First-principles data

- VAu (P21/m, #11): WC DOS within ~0.2 eV of EF 0.841 states/eV per atom, avg. Fermi velocity vF 3.036 10⁵ m/s
- CuNi5In2 (Amm2, #38): r2SCAN DOS within ~0.4 eV of EF 0.911 states/eV per atom, enthalpy of mixing ΔH_mix from the P63/mmc end members Cu3In and Ni3In -10.50 meV/atom